Computed values

crystal; space group; system; theory; remark; result
HfSr2S4; Pbam; +0.5% uniaxial strain along [010]; r2SCAN meta-GGA; -; "lowest optical phonon at the zone centre (negative if imaginary) 20.23 cm⁻¹; mean electronic relative permittivity 5.378; long-wavelength refractive index (mean over directions) 2.319"
AuGa; P63/mmc; on the lattice of AuSn; r2SCAN meta-GGA; -; "resistivity times mean free path, ρλ (in the basal plane) 10.37 10⁻¹⁶ Ω m²; resistivity times mean free path, ρλ (along c) 10.85 10⁻¹⁶ Ω m²"
Na2LiRhH6; P-3m1; -; HSE06 hybrid DFT; -; volume 11.6 Å³/atom
Be3Mg2S2Se3; R3m; -; GGA-PBEsol; -; mean electron effective mass 0.39 m_e
Al2InPAs2; Imm2; -; DFT-LDA; -; volume 23.0 Å³/atom
Zn2MgSe2Te; Imm2; -; HSE06 hybrid DFT; -; theoretical band gap 2.21 eV
Ti4C3; C2/m; -; GGA-PBEsol; -; theoretical band gap 0.00 eV
V2Ta2CN; P-3m1; -; GGA-PBEsol; without LO-TO splitting; highest zone-center phonon frequency 704 cm-1
PtMn3; P6_3/mmc; -; PBEsol+DMFT; -; "largest lasting moment of a d shell in the paramagnet 0.264 μB; largest instantaneous moment of a d shell 2.083 μB; mass enhancement of the quasiparticles 1.462"
CaMgGa2; Fm-3m; -; GGA-PBEsol; -; lowest optical phonon at the zone centre (negative if imaginary) 98.06 cm⁻¹
CrHf2N3; Immm; -0.75% biaxial strain in the (001) plane; MACE-MPA-0 (machine-learned potential); -; "energy relative to the unstrained cell 1.450 meV/atom; mean in-plane stress, positive in tension -2.894 GPa"
Al4NP3; Amm2; -; PET-MAD-S 1.6 (machine-learned potential); -; bulk modulus 95 GPa